rev-vdW-DF2//r²SCAN+rVV10 predicts that the reaction Hf* + 4 F* + 2 Ga(NMe2)3(g) → Hf vacancy + HfF2(NMe2)2(g) + 2 GaF(NMe2)2(g) at a top Hf atom (originally bonded to 6 F) on amorphous HfOF₂ model (1.39 nm² supercell) (remark: r2SCAN+rVV10 missed its lab check on which materials etch; one site of one small amorphous model) has a net reaction energy per atom removed of 3.03 eV.

rev-vdW-DF2//r²SCAN+rVV10 gives the reaction Hf* + 4 F* + 4 SiH4(g) → Hf vacancy + HfH4(g) + 4 SiH3F(g) at a top Hf atom (originally bonded to 6 F; already out on the surface, 6.3 Å from its lattice site) on HfO₂(1̄11) (monoclinic, fluorinated surface, 18.3 F/nm²) (reconstructed surface, 1.31 nm² cell) (remark: r2SCAN+rVV10 missed its lab check on which materials etch; the last uptake includes an O atom's return to its site; the surface has many rebuilt forms, and lower ones may exist; the surface is metastable, as it has a lower form) a net reaction energy per atom removed of 7.03 eV.

r²SCAN+rVV10 predicts that the reaction Zr* + 4 F* + SiI4(g) → ZrF3I(g) + SiFI3(g) at the added Zr atom (originally bonded to 6 F) on β-ZrF4(100) with one added ZrF4 unit (1.54 nm² cell) (remark: this method missed its lab check on which materials etch) has a net reaction energy per atom removed of 1.77 eV.

rev-vdW-DF2//r²SCAN+rVV10 gives the etch reaction BaF2(s) + 2 NH3(g) → BaF2(NH3)2(g) of periodic bulk crystal of BaF₂ in Fm-3m (remark: only r2SCAN+rVV10 has a lab check's verdict) a net reaction energy per atom removed of 2.42 eV.

r²SCAN+rVV10 predicts that the reaction Cd* + 2 F* + 2 CO(g) → Cd vacancy + CdF2(CO)2(g) at a top Cd atom (originally bonded to 7 F) on CdF₂ (111) surface (1.50 nm² supercell) (remark: not checked against measurements) has a net reaction energy per atom removed of 4.27 eV.

ωB97M-V//r²SCAN+rVV10 predicts that the reaction Al* + 3 F* + CF3COOH(g) → AlF2(CF3COO)(g) + HF(g) at the added Al atom (originally bonded to 5 F) on α-AlF3(01-12) with one added AlF3 unit (1.92 nm² cell) (remark: r2SCAN+rVV10 missed its lab check on which materials etch) has a net reaction energy per atom removed of 3.11 eV.

r²SCAN+rVV10 gives the reaction Zr* + 4 F* + 2 CH3CN(g) → Zr vacancy + ZrF4(CH3CN)2(g) at a top Zr atom (originally bonded to 6 F) on β-ZrF4(100) (1.54 nm² cell) (remark: not checked against measurements) a net reaction energy per atom removed of 2.14 eV.

RPBE//r²SCAN+rVV10 gives the reaction Pd* + 2 Cl* + en(g) → Pd vacancy + PdCl2(en)(g) (en = ethylenediamine) at a top Pd atom (originally bonded to 4 Cl) on α-PdCl₂(110) slab (1.55 nm² supercell) (remark: not checked against measurements) a net reaction energy per atom removed of 0.03 eV.

r²SCAN+rVV10 predicts that the reaction Ga* + 3 F* + 2 Ga(NMe2)3(g) → Ga vacancy + 3 GaF(NMe2)2(g) at a top Ga atom (originally bonded to 6 F) on GaF3(01-12) at its sixfold site (2.01 nm² cell) (remark: this method missed its lab check on which materials etch) has a net reaction energy per atom removed of 3.97 eV.

HSE06-D3(BJ)//r²SCAN+rVV10 predicts that the reaction Hf* + 4 Cl* + 2 H2O(g) → Hf vacancy + HfCl2(OH)2(g) + 2 HCl(g) at a top Hf atom (originally bonded to 4 O and 3 Cl) on chlorinated m-HfO₂(1̄11) with 9.2 Cl/nm² (1.31 nm² supercell) (remark: r2SCAN+rVV10 missed its lab check on which materials etch; includes the strain of a crowded layer; may include a rearrangement of the surface) has a net reaction energy per atom removed of 2.50 eV.

ωB97M-V//r²SCAN+rVV10 predicts that the reaction Y* + 3 HCl(g) + 2 NH3(g) → Y vacancy holding 3 H + YCl3(NH3)2(g) at a top Y atom (originally bonded to 5 O) on Y₂O₃ (bixbyite), (111) surface, no adsorbates (1.94 nm² supercell) (remark: not checked against measurements) has a net reaction energy per atom removed of -2.84 eV.

HSE06-D3(BJ)//r²SCAN+rVV10 gives the reaction Cu* + HCl(g) + 2 pyridine(g) → Cu vacancy holding 1 H + CuCl(py)2(g) (py = pyridine) at a top Cu atom (originally bonded to 1 O) on unpassivated Cu₂O(111) surface (1.24 nm² supercell) (remark: not checked against measurements; its electronic state is in doubt) a net reaction energy per atom removed of 0.01 eV.